Calculated properties

Ti substituting for Co at the coincidence interface of Si-terminated CoSi2(111) with Ta-terminated WC-type TaN(0001), area per solute 0.86 nm², supercell with 7:12 surface cells, rotation angle 10.9°, in-plane strains in TaN of -2.2% and -2.2% / r²SCAN (remark: this method missed its lab check; an idealized interface, with no sites tried inside the TaN; the conductor would break within itself first) / solute-induced change in the work of separation per solute atom in the Rice-Wang model, solute on the TaN side after fracture (negative = embrittling): 0.96 eV / ΔW_sep/A, solute on the TaN fracture surface: 0.18 J m⁻²